Calculated properties

[r²SCAN] HfMoCu (space group P4/nmm): elastic tensor component C11 = 295 GPa, elastic tensor component C12 = 119 GPa, elastic tensor component C13 = 117 GPa, elastic tensor component C33 = 286 GPa, elastic tensor component C44 = 75.3 GPa, elastic tensor component C66 = 83.9 GPa
[r²SCAN] tetragonal Ti8ON4 (space group #115): maximum ρλ over the transport axes = 18.2 ×10⁻¹⁶ Ω m²
[r²SCAN] triclinic Bi4(BO3)4(O2) (space group #2): V/N = 13 Å³/atom
[r²SCAN] tetragonal Ba2Pd5P (space group #107): CIELAB lightness = 73, a* = -1, b* = 6, CIELAB chroma C* = 6
[r²SCAN+U] FeV3O8 (space group Cm): elastic tensor component C11 = 248 GPa, elastic tensor component C12 = 100 GPa, elastic tensor component C13 = 95.5 GPa, elastic tensor component C22 = 309 GPa, elastic tensor component C23 = 97.6 GPa, elastic tensor component C33 = 258 GPa
[r²SCAN] orthorhombic CdSeO3 (space group #62): rate of change of the band gap with pressure = 38.7 meV/GPa, calculated V(dE_g/dV) = -3.19 eV, calculated derivative of the smallest direct gap with respect to ln V = -3.38 eV, modulus of hydrostatic compression = 82.4 GPa
[r²SCAN+U] trigonal Ba2MnPtO6 (space group #164): mean Bader charge on barium atoms = 1.65 e, mean Bader charge on manganese atoms = 1.91 e, mean Bader charge on platinum atoms = 1.44 e, mean Bader charge on oxygen atoms = -1.11 e
[r²SCAN+rVV10 shifted to the HSE06 gap] orthorhombic Li3OsBr8 (space group #21): RI at 589 nm (along a) = 2.25, refractive index at 589 nm for light polarized along b = 1.69, real part of the refractive index for E ∥ c at 589 nm = 1.58